Calculated properties

- β-trisilicon tetranitride, H interstitial defect next to an Al atom occupying a Si lattice site (H_{i}–Al_{Si}), charge 0: DFT (r2SCAN) Bader partial charge q on one nitrogen atom lying 1.1 Å from the defect center -2.12 e, Bader partial charge q on one nitrogen atom lying 1.9 Å from the defect center -2.32 e, Bader partial charge q on one nitrogen atom lying 2.3 Å from the defect center -2.32 e, Bader partial charge q on one nitrogen atom lying 2.5 Å from the defect center -2.28 e, average Bader charge of 3 Si atoms 2.5 Å from the defect center 3.08 e, Bader partial charge q on one nitrogen atom lying 2.7 Å from the defect center -2.32 e